First-principles data

When O at the Σ7 (21-30)[0001] symmetric tilt grain boundary in hcp Ru (1.64 solute atoms per nm²) is calculated with RPBE (remark: the same calculation in r2SCAN missed its lab check), the segregation energy at the most favorable segregation site, referenced to the lowest-energy bulk Ru site (negative means segregation is favorable) is -1.88 eV.